ScNb2Si2 in P4/mbm; r2SCAN; phonon-limited resistivity at 300 K: 18 μΩ cm
Ru2PtTi in #123, on the lattice of TiPtNi2; r2SCAN; phonon-limited resistivity at 300 K: 11 μΩ cm
Rh2ZnSi in P4/mmm, on the lattice of Rh2ZnAl; r2SCAN; phonon-limited resistivity at 300 K: 16 μΩ cm
ZnScMg2 in #99; PBEsol; phonon-limited resistivity at 300 K: 19 μΩ cm
In2Ni4ScLa in #187, on the lattice of LaYNi4In2; r2SCAN; phonon-limited resistivity at 300 K: 31 μΩ cm
BaCu in R-3m; PBEsol; phonon-limited resistivity at 300 K: 26 μΩ cm
Ni6Ge2Si in P-62m; PBEsol; phonon-limited resistivity at 300 K: 17 μΩ cm
Al5Ag in #164; r2SCAN; phonon-limited resistivity at 300 K: 6 μΩ cm